Calculated properties

With r2SCAN, we obtain for Sr₂Ag₅Al₅ [Pmmm] a density of 5.77 g/cm³, an energy above competing phases of 5 meV/atom, a cohesive energy of 3.28 eV/atom and a states at Fermi level of 0.37 per eV per atom.
With r2SCAN, we obtain for MgIrF₆ [R-3] a density of 5.51 g/cm³, an energy above competing phases of -58 meV/atom and a cohesive energy of 4.25 eV/atom.
With PBEsol, we obtain for MnFeCo₆ [Amm2] a mean spin polarisation of a current that phonons alone scatter of 90 %, a largest spin polarisation along any direction of a current that phonons alone scatter of 91 %, a size of the mean spin polarisation of a current that phonons alone scatter of 90 % and a phonon-limited resistivity at 300 K along the best direction of 7.17 μΩ cm.
With r²SCANh, we obtain for SrZn2O3 [Immm] an electronic permittivity of 3.92, a lowest optical vibration at Γ of 98 cm⁻¹ and a highest vibration at Γ, with the longitudinal shift of 660 cm⁻¹.